LuRhF7 [P21, No. 4] was studied in r2SCAN, where its net magnetic moment μ equals 0.11 Bohr magnetons per atom.